r2SCAN+SOC predicts that the neutral V_Sr defect in SrRu₂GeAs [#107] (25-atom cell, from the pure elements) (remark: doubtful: it includes the strain energy of another functional's geometry) has an energy of formation of 3.83 eV. DFT-HSE06 gives the Sn_Sb defect in K₂CaCdSb₂ [#115] (1 in 8) (remark: doubtful: a hybrid seldom loses a moment, so this one has probably kept a false state from its start) a calculated widest band gap in the vicinity of the Fermi level of 0.774 eV, a calculated energy gap between occupied and unoccupied states of 0.000 eV, a total spin moment per cell of 0.000 Bohr magnetons and a maximum local spin moment of 0.000 Bohr magnetons.